Calculated properties

reactant-side complex (gas-phase protolysis, Al(CH3O)(CH3)Cl + CH3OH → Al(CH3O)2Cl + CH4), spin-zero state; PW6B95-D3(BJ)//ωB97X-D3(BJ) (remark: not checked against measurements); enthalpy at 298 K relative to the separated reactants -92.8 kJ/mol
reactant adduct of the vapor-phase abstraction step IrCl(CO)3 + SiCl3 → Ir(CO)3 + SiCl4, doublet state; r2SCAN-D4//ωB97X-D3(BJ) (remark: not checked against measurements; strong spin-orbit coupling is left out); enthalpy at 298 K relative to the separated reactants -155.8 kJ/mol
reactant complex of the gas-phase reaction HfCp2Cl2 + SiH(OSiH3)3 → HfHCpCl2 + Si(OSiH3)3(cyclo[CHCHCHCHCH]), singlet; second reactant: a molecular model of a hydride; surface modeled: silica; r2SCAN-D4//ωB97X-D3(BJ) (remark: not checked against measurements); enthalpy at 298 K relative to the separated reactants -23.2 kJ/mol
product complex of the gas-phase ligand exchange Rh(hfac)(CO)2 + Zn(C2H5)2 → Rh(C2H5)(CO)2 + Zn(C2H5)(hfac), singlet; hfac: hexafluoroacetylacetonate; ωB97M-V//ωB97X-D3(BJ) (remark: not checked against measurements); enthalpy at 298 K relative to the separated reactants -76.0 kJ/mol
reactant adduct in the vapor-phase ligand-exchange step ZrCl4 + Ga(CH3)3 → Zr(CH3)Cl3 + Ga(CH3)2Cl, spin-zero state; r2SCAN-D4//ωB97X-D3(BJ) (remark: not checked against measurements); enthalpy at 298 K relative to the separated reactants -37.3 kJ/mol
reactant complex of the gas-phase ligand exchange Ta(N(CH3)2)5 + AlH(CH3)2 → TaH(N(CH3)2)4 + Al(N(CH3)2)(CH3)2, spin-zero state; ωB97M-V//ωB97X-D3(BJ) (remark: not checked against measurements); enthalpy at 298 K relative to the separated reactants -91.2 kJ/mol
reactant complex of the gas-phase abstraction Rh(MeCp)(chd) + F → Rh(cyclo[CH2CHCHCHCHCH])(MeCp) + HF, doublet; chd: 1,3-cyclohexadiene; r2SCAN-D4//ωB97X-D3(BJ) (remark: not checked against measurements); enthalpy at 298 K relative to the separated reactants -256.5 kJ/mol
reactant complex of the gas-phase ligand exchange NiCp(NO) + AlH3 → NiH(NO) + AlH2Cp, spin-zero state; ωB97M-V//ωB97X-D3(BJ) (remark: not checked against measurements; spin-contaminated); enthalpy at 298 K relative to the separated reactants -24.9 kJ/mol
reactant adduct in the vapor-phase ligand-exchange step Nb(CH3O)5 + AlCl3 → Nb(CH3O)4Cl + Al(CH3O)Cl2, spin-zero state; PW6B95-D3(BJ)//ωB97X-D3(BJ) (remark: not checked against measurements); enthalpy at 298 K relative to the separated reactants -184.7 kJ/mol
reactant complex of the gas-phase protolysis W((CH3)3CN)2(N(CH3)2)2 + CH3OH → W((CH3)3CN)2(N(CH3)2)(CH3O) + HN(CH3)2, spin-zero state; r2SCAN-D4//ωB97X-D3(BJ) (remark: not checked against measurements); enthalpy at 298 K relative to the separated reactants -28.1 kJ/mol
reactant complex of the gas-phase protolysis Pt(MeCp)(CH3)2(OH) + H2O → Pt(MeCp)(CH3)(OH)2 + CH4, spin-zero state; PBE0-D3(BJ)//ωB97X-D3(BJ) (remark: not checked against measurements); enthalpy at 298 K relative to the separated reactants -41.4 kJ/mol
reactant complex of the gas-phase ligand exchange Rh(EtCp)(chd) + Al(CH3)3 → Rh(CH3)(chd) + Al(EtCp)(CH3)2, singlet; chd: 1,3-cyclohexadiene; PW6B95-D3(BJ)//ωB97X-D3(BJ) (remark: not checked against measurements); enthalpy at 298 K relative to the separated reactants -34.9 kJ/mol
reactant-side complex (gas-phase protolysis, IrF6 + CH3SH → Ir(CH3S)F5 + HF), quartet electronic state; ωB97M-V//ωB97X-D3(BJ) (remark: not checked against measurements; strong spin-orbit coupling is left out); enthalpy at 298 K relative to the separated reactants -82.8 kJ/mol
product complex of the gas-phase silylation Ni(CH2CHCH2)Cp + Si2Cl6 → Ni(SiCl3)Cp + SiCl3CH2CHCH2, spin-zero state; r2SCAN-D4//ωB97X-D3(BJ) (remark: not checked against measurements); enthalpy at 298 K relative to the separated reactants -122.6 kJ/mol
an intermediate of the gas-phase ligand exchange MoHCl3 + AlH3 → MoH2Cl2 + AlH2Cl, triplet, with both the old and the new bonds; ωB97M-V//ωB97X-D3(BJ) (remark: not checked against measurements); enthalpy at 298 K relative to the separated reactants -114.9 kJ/mol
an intermediate of the gas-phase ligand exchange Cu(P(CH3)3)Cp + AlCl3 → Cu(P(CH3)3)Cl + AlCpCl2, singlet, with both the old and the new bonds; PW6B95-D3(BJ)//ωB97X-D3(BJ) (remark: not checked against measurements); enthalpy at 298 K relative to the separated reactants -141.6 kJ/mol
reactant-side complex (gas-phase protolysis, In(CH3)Cl2 + HCl → InCl3 + CH4), spin-zero state; ωB97M-V//ωB97X-D3(BJ) (remark: not checked against measurements); enthalpy at 298 K relative to the separated reactants -28.7 kJ/mol
the reactant complex of the gas-phase silylation Co(acac)2 + SiHCl3 → Co(SiCl3)(acac) + Hacac, quartet; Hacac: acetylacetone (enol), acac: acetylacetonate; PW6B95-D3(BJ)//ωB97X-D3(BJ) (remark: not checked against measurements); enthalpy at 298 K relative to the separated reactants -27.4 kJ/mol
reactant complex of the gas-phase ligand exchange ScCp2Cl + AlCl3 → ScCpCl2 + AlCpCl2, spin-zero state; PBE0-D3(BJ)//ωB97X-D3(BJ) (remark: not checked against measurements); enthalpy at 298 K relative to the separated reactants -178.0 kJ/mol
the product complex of the gas-phase reaction Zr(N(CH3)2)4 + C6H5OH → Zr(OC6H5)(N(CH3)2)3 + HN(CH3)2, singlet; second reactant: a molecular model of a phenolic hydroxyl; surface modeled: an oxidised carbon mask, or a resist; ωB97M-V//ωB97X-D3(BJ) (remark: not checked against measurements); enthalpy at 298 K relative to the separated reactants -154.8 kJ/mol
the product complex of the gas-phase silylation Pt(acac)2 + SiHCl3 → Pt(SiCl3)(acac) + Hacac, singlet; Hacac: acetylacetone (enol), acac: acetylacetonate; PBE0-D3(BJ)//ωB97X-D3(BJ) (remark: not checked against measurements); enthalpy at 298 K relative to the separated reactants -91.0 kJ/mol
reactant complex of the gas-phase abstraction Sc(Me-amd)Cp2 + H → Sc(CH3NC(CH2)NCH3)Cp2 + H2, doublet; Me-amd: N,N'-dimethylacetamidinate; ωB97M-V//ωB97X-D3(BJ) (remark: not checked against measurements); enthalpy at 298 K relative to the separated reactants 0.6 kJ/mol
gas-phase InCl3 + SiH(CH3)3 ligand-exchange product complex before dissociation into InHCl2 and SiCl(CH3)3, spin-zero state; r2SCAN-D4//ωB97X-D3(BJ) (remark: not checked against measurements); enthalpy at 298 K relative to the separated reactants -75.0 kJ/mol
intermediate in the gas-phase ligand-exchange reaction HfF4 + In(CH3)3 → Hf(CH3)F3 + In(CH3)2F, spin singlet, original and newly formed bonds coexisting; PW6B95-D3(BJ)//ωB97X-D3(BJ) (remark: not checked against measurements); enthalpy at 298 K relative to the separated reactants -45.1 kJ/mol